DFT results

[scalar-relativistic CCSD(T)] nitrogen–molybdenum neutral-atom pair in isolation, lowest electronic state found, head-on collision, vs. center-of-mass energy (remark: not checked against measurements): r_min(E = 1 eV) = 1.280 Å, r_min(E = 3 eV) = 1.242 Å, r_min(E = 10 eV) = 1.149 Å, r_min(E = 30 eV) = 1.009 Å, r_min(E = 100 eV) = 0.818 Å, r_min(E = 300 eV) = 0.628 Å
[RPBE//rev-vdW-DF2] reaction CH3C* → CH3* + C* on Si-terminated TiSi(210) (axes b < c < a) (remark: not checked against measurements; the surface itself rearranges): energy of reaction with all species adsorbed separately = 1.10 eV
[transition-state theory on ωB97M-V//r2SCAN+rVV10] a-HfO₂ with a surface OH coverage of 6.7 per nm², (cyclopentadienyl)tris(dimethylamido)hafnium adsorbed on a full inhibitor layer of HCOOH (bound by HCOOH + OH* → CHO2* + H2O; 6.7 per nm²), cell footprint 1.19 nm² (remark: not checked against measurements; one patch of a glass that a learned potential made; with estimated vibrations): Arrhenius activation energy of molecular desorption at 250 °C = 1.06 eV, decadic logarithm of the molecular desorption rate constant in s⁻¹ at 150 °C = 6.4, decadic logarithm of the molecular desorption rate constant in s⁻¹ at 250 °C = 8.9, decadic logarithm of the molecular desorption rate constant in s⁻¹ at 350 °C = 10.5
[DD-PBE0 on HSE06 geometries] monoclinic InGaZnO₄ [No. 10], Ag replacing Ga (Ag_Ga), Ga and Zn ordered in rows, charge +1, spin 1/2, about Cs symmetry, nucleus: O with 1 Ga at 1.86 Å, 1 Ag at 2.00 Å and 1 Zn at 2.02 Å, 3.48 Å from the atom with the most spin, mean of 2 alike (remark: the sign means little, as η is near 1): ¹⁷O quadrupole coupling constant = 6.92 MHz
[PBEsol on rescaled r2SCAN geometries] tetragonal CuAl₂ [No. 140], interstitial-interstitial H–N complex, theta-phase crystal structure, 96 atomic sites per supercell (remark: not checked against measurements; only an order of magnitude, with no vibrational entropy): equilibrium log₁₀[c_pair/(c_1 c_2)] in dilute solution at 100 °C (c_1 and c_2 for unpaired atoms, all concentrations per host atom) = 2.2, equilibrium log₁₀[c_pair/(c_1 c_2)] in dilute solution at 400 °C (c_1 and c_2 for unpaired atoms, all concentrations per host atom) = 1.7
[harmonic transition-state theory on r2SCAN+rVV10//rev-vdW-DF2] surface decomposition of SiCl₂CH₃* to SiClCH₃* + Cl* on the Si termination of TiSi₂(111) in the C54 phase (remark: the same calculation in rev-vdW-DF2 missed its lab check on barriers): log₁₀ of the forward rate constant k_f (s⁻¹) at 200 °C = 11.0, log₁₀ of the forward rate constant k_f (s⁻¹) at 300 °C = 11.3, log₁₀ of the forward rate constant k_f (s⁻¹) at 400 °C = 11.5, log10 of the reverse rate constant in s⁻¹ at 300 °C, per site at unit coverages = 11.2
[r2SCAN on r2SCAN+rVV10 geometries] adsorbate-free Ru (0001) facet, S atom (in CH3O2S; bonded to 2 O and C, and to Ru of the surface) of reacted MeSO3H (split into CH3O2S (on Ru) and OH (on Ru)), θ = 0.99 nm⁻² (remark: other products may be lower): ground-state q_Bader(S) = 1.87 e, net Bader charge of the core-ionized sulfur atom, core-hole charge included = 1.19 e, Bader electrons gained by the adsorbate upon core-hole creation (overestimates the charge transfer) = 0.76
[r2SCAN+rVV10] polar orthorhombic (Pca21) HfO2 with Sn on 6.25% of the cation sites, (001) film at -2% biaxial strain, one quasi-random Hf30Sn2O64 cell: Z*(Sn), mean = 4.57 e, Z*(Hf), mean = 5.20 e, Z*(O), mean = -2.58 e
[binary-encounter-Bethe (BEB) theory on Hartree-Fock orbitals with an ωB97M-V threshold] gaseous Ta(NEt2), name: (diethylamido)tantalum (remark: not checked against measurements; its ionization threshold is unsure; Hartree-Fock's electronic state may differ from DFT's): ionization rate constant K_iz for Maxwellian electrons at T_e = 2 eV = 2e-15 m³/s, ionization rate constant K_iz for Maxwellian electrons at T_e = 3 eV = 9.5e-15 m³/s, ionization rate constant K_iz for Maxwellian electrons at T_e = 5 eV = 4.1e-14 m³/s, ionization rate constant K_iz for Maxwellian electrons at T_e = 10 eV = 1.6e-13 m³/s
[scalar-relativistic CCSD(T)] an isolated pair of neutral Ag and Au atoms, lowest electronic state found, relative to the separate atoms (remark: not checked against measurements): interaction energy at a separation of 0.9 Å = 467.1 eV, interaction energy at a separation of 1 Å = 296.9 eV, interaction energy at a separation of 1.1 Å = 192.0 eV, interaction energy at a separation of 1.2 Å = 125.4 eV, interaction energy at a separation of 1.3 Å = 81.48 eV, interaction energy at a separation of 1.4 Å = 52.85 eV
[ωB97M-V//ωB97X-D3(BJ)] gaseous MoO2(NMe2)2, name: bis(dimethylamido)dioxomolybdenum: E(cation//cation) − E(cation//neutral) = -0.26 eV
[r2SCAN + dilute-defect thermodynamics] hexagonal NbSi₂ [No. 180], Nb-rich by 0.2 at.% (remark: this method missed its lab check on diffusion in compounds): effective diffusion activation energy, Si vacancy mechanism, c direction, 300 °C, including vacancy formation and migration = 2.16 eV, apparent c-axis diffusion activation energy at 300 °C, Nb antisite–vacancy complex mechanism, formation plus migration = 1.66 eV, c-axis effective activation energy for diffusion mediated by Nb interstitials at 300 °C, E_f + E_m = 4.71 eV, c-axis effective activation energy for diffusion mediated by Si interstitials at 300 °C, E_f + E_m = 4.84 eV
[transition-state theory with Eckart tunneling on r2SCAN-D4//ωB97X-D3(BJ)] gas-phase CH₄ activation by RhCl(PF₃)₂ through oxidative addition to yield RhH(CH₃)Cl(PF₃)₂ (remark: the same calculation in ωB97M-V missed its lab check on rates; part of the path wasn't followed, so the barrier may be higher; may be far slower at low pressure): log10 k at 100 °C (high-pressure limit, k in cm³ molecule⁻¹ s⁻¹) = -20.9, log10 k at 200 °C (high-pressure limit, k in cm³ molecule⁻¹ s⁻¹) = -19.2, log10 k at 300 °C (high-pressure limit, k in cm³ molecule⁻¹ s⁻¹) = -18.1, log10 k at 400 °C (high-pressure limit, k in cm³ molecule⁻¹ s⁻¹) = -17.2
[r2SCAN with half a core hole] amorphous In-Ga-Zn oxide (In:Ga:Zn = 1:1:2), O atom (neighbours Zn at 1.94 Å (which has 4 O), Ga at 1.98 Å (4 O), In at 2.24 Å (5 O), In at 2.32 Å (6 O); 2.32 Å from the defect) at an O vacancy (charge +2; the missing O was bonded to 2 Ga and 1 Zn; nearest metals Ga at 2.1 Å, Zn at 2.4 Å, Zn at 3.1 Å, Ga at 3.2 Å and Zn at 3.5 Å), 1 eV broadening, energy scale calibrated to ZnO's measured peak (remark: such values missed their lab check; a learned potential made the glass): O K-edge onset energy (σ = 0.25 Mb) = 532.05 eV, centroid energy of the O K-edge absorption spectrum between 528 and 548 eV = 538.48 eV, energy position of peak 1 of 2 in the O K-edge X-ray absorption near-edge structure = 533.7 eV, hν at the 2nd of 2 O K-edge absorption maxima = 539.7 eV
[B2GP-PLYP-D3(BJ)//ωB97X-D3(BJ)] gas-phase dissociative attachment (e + Fe(C₄H₆)(CO)₃ → CO + Fe(C₄H₆)(CO)₂⁻), ligand: butadiene (remark: not checked against measurements; the double hybrid and the other functionals disagree; spin-contaminated): thermochemical threshold at 0 K = 1.49 eV
[transition-state theory on r2SCAN+rVV10] single Mo adatom on Cu(100) with Ga in a quarter of its top layer (remark: not checked against measurements; the adatom is metastable, as it's lower once it enters or rearranges the surface; the added element's arrangement is assumed; the prefactor is assumed, and may be tenfold off): surface exchange rate per path for the adatom at 25 °C = 130 s⁻¹, surface exchange rate per path for the adatom at 100 °C = 15000 s⁻¹, surface exchange rate per path for the adatom at 250 °C = 3.5e+06 s⁻¹, surface exchange rate per path for the adatom at 400 °C = 7e+07 s⁻¹
[r2SCAN meta-GGA] amorphous In-Zn oxide (In:Zn = 1:3), O atom (bonded to 1 In and 3 Zn; to 1 In and 4 Zn without the defect; 3.29 Å from the defect) at an O vacancy holding two H (charge 0; as two H on metals; the missing O was bonded to 1 In and 3 Zn; nearest metals Zn at 1.9 Å, Zn at 2.1 Å, Zn at 2.2 Å, In at 2.3 Å and Zn at 3.0 Å) (remark: such values missed their lab check; a learned potential made the glass): oxygen-17 quadrupolar coupling C_Q = 2.01 MHz, electric-field-gradient (EFG) asymmetry η = 0.45
[HSE06-D3(BJ)//r2SCAN+rVV10] H-covered Si(001)-2×1, strained by +3.0% in its plane, reaction SiH4(g) + H* → SiH3* + H2(g) (exchange with a surface group; the molecule's Si atom gives one of its own H atoms to the leaving group, and takes the surface's) at a surface Si atom, 2.51 nm² cell (remark: not checked against measurements): E_a (relative to the adsorbed state) = 2.33 eV, apparent barrier referenced to separated reactants = 2.02 eV, backward barrier from the adsorbed products = 2.31 eV, energetic span of the reaction path, desorption included (largest rise from any state to a later one) = 2.33 eV
[PBEsol with spin–orbit coupling + Landauer transport] S at the [11̄0]-tilt Σ11 (113) symmetric grain boundary in fcc Ir, substituted for Ir, areal solute concentration 2.72 atoms/nm² (remark: the same calculation in r2SCAN missed its lab check on pure metals' clean boundaries; may not be converged): solute contribution to the specific grain boundary resistance = 0.136 fΩ m², specific resistance = 0.464 fΩ m², average reflection probability R = 47.3 %, Landauer conductance per unit area = 1.020 ×10¹⁵ S/m²
[rev-vdW-DF2] Ni(tmeda)Cl2 adsorbed on Ni/Si-terminated NiSi(010) (axes b < a < c), tmeda: tetramethylethylenediamine (remark: this method missed its lab check on binding energies; some starts fell apart, so it may be short-lived): G_ads (harmonic), 10 Pa, 200 °C = -1.58 eV, G_ads (harmonic), 10 Pa, 300 °C = -1.31 eV, G_ads (harmonic), 10 Pa, 400 °C = -1.03 eV
[HSE06-D3(BJ)//r2SCAN+rVV10] Si0.5Ge0.5(100)-(2×1), with one H on each dimer atom, etch step (*Si)2Si(OH)2 + H2O(g) → (*Si)Si(OH)3 + *SiH (H2O breaking the Si-Si back bond; once the site has reacted with 1 H2O), at the Si that starts bonded to O at 1.64, O at 1.65, Si at 2.36 and Si at 2.36 Å, whose 2.36 Å bond breaks, 1.22 nm² cell (remark: not checked against measurements; one random arrangement of the alloy): pre-reaction adsorption energy (negative = favorable) = -0.50 eV, ΔE (separated reactants → product) = -0.77 eV
[HISS] F_i in a-In₂O₃, site occupied as fluoride at defect charge -1, F shared by two In cations 2.15 and 2.17 Å away, electron chemical potential at the CBM, ½F₂ reference state (remark: a learned potential made the glass; not checked against measurements; one site in one model): formation energy in charge state -1 = -3.21 eV
[HISS] molecular O₂ at an interstitial site in a-In-Ga-O (In:Ga atomic ratio 1:1), void-adjacent site whose q = 0 configuration is triplet O₂ with neither O metal-bound (remark: a learned potential made the glass; not checked against measurements, and a related check on crystals missed; one site in one model): effective electron–electron correlation energy U = 0.23 eV
[DFT-LDA] Sc-doped anatase TiO₂ with 1 Sc on the Ti sublattice and 1 Li at interstitial sites per 8 f.u., energetically preferred among sampled configurations, mechanically free (remark: the same calculation in r2SCAN+rVV10 missed its lab check; these methods wrongly put other TiO2 phases below rutile): ΔE_tot w.r.t. the rutile-type phase = -59.5 meV per formula unit
[LC-ωPBE] near-interface N dangling bond with three Ga back bonds for SiO2 on polar-oriented GaN, 0.8 Å into the GaN from interface 2, the N face, (000-1), of GaN against SiO2, total charge 0, reaction: N• + H2 → N-H + H (remark: one path at one site in one model; a higher saddle may be missing; not checked against measurements): transition-state energy, E_TS, with the bare neutral dangling bond and H₂ in the gas phase as the energy zero = 0.69 eV
[RPBE] Σ77 (8-23)[11-2] symmetric tilt grain boundary in fcc Rh (remark: not checked against measurements; a lower structure may exist; may depend on the cell's size): ideal work of separation = 3.19 J/m2
[ωB97M-V/C-PCM//B3LYP-D4] Si-N bond breaking by OH⁻(aq) in SiBN modeled as a Si(NH₂)₃-NHBH₂ cluster, with 3 extra explicit water molecules and 1 M etchant, via an associative route (remark: this method missed its lab check): relative Gibbs energy of the pre-reactive complex (25 °C, separated reactants as zero) = 34.6 kJ/mol, Gibbs energy of activation for TS1 measured from the separated reactants (Si-O formation and H transfer, 25 °C) = 73.1 kJ/mol, relative Gibbs energy of the intermediate adduct (25 °C, separated reactants taken as zero) = 29.6 kJ/mol, Gibbs energy of the Si–N cleavage/H-transfer transition state TS2 at 25 °C relative to the reactants at infinite separation = 68.6 kJ/mol, ΔG of the product complex vs. separated reactants (25 °C) = -38.0 kJ/mol
[r2SCAN+rVV10] wurtzite AlN with 25% Zn and 25% Zr on the cation sublattice, σ = 0, single SQS configuration, Al₂₄Zn₁₂Zr₁₂N₄₈: effective CN of Al = 3.9, average first-shell bond length of Al = 1.901 Å, effective CN of Zn = 3.8, average first-shell bond length of Zn = 2.038 Å, effective CN of Zr = 4.0, average first-shell bond length of Zr = 2.074 Å
[r2SCAN with HSE06 band edges] m-ZrO₂, interstitial Ar (Arᵢ), optimal growth conditions for doping, Ar at 0 eV on a chemical-potential scale where the pure element is 0 (remark: a lower state may be missing; the defect may not keep this charge in a larger cell; not checked against measurements): formation energy E_f of the defect with charge -2 for a Fermi level at the top of the valence band = 17.06 eV
[scalar-relativistic r2SCAN] strontium–gold neutral-atom pair in isolation, lowest state identified, spin-unrestricted SCF: 2M_S at R = 0.35 Å = 3, 2M_S at R = 0.4 Å = 3, 2M_S at R = 0.45 Å = 3, 2M_S at R = 0.5 Å = 3, 2M_S at R = 0.6 Å = 3, 2M_S at R = 0.7 Å = 3
[DD-RSH-CAM] cubic Dy₂O₃ [No. 206], B replacing O (B_O) (remark: an unsure finite-size correction): zero-phonon line (ZPL) for electron capture at q = +5 = 3.48 eV, relaxation energy for electron capture in charge state +5 = 1.02 eV, average phonon energy for electron capture in charge state +5 = 47 meV, Huang–Rhys factor S (lower bound, electron capture, q = +5) = 21.7, classical barrier for electron capture by multiphonon emission at a center of charge +5 = 1.49 eV, E_em (radiative e⁻ capture, initial charge +5) = 2.47 eV
[ωB97M-V//ωB97X-D3(BJ)] the gas-phase dissociation LaO⁺ → La + O⁺ (remark: not checked against measurements; includes a large, rough spin-orbit shift; an atom's spin-orbit lowering may be too small): dissociation energy at 0 K = 16.39 eV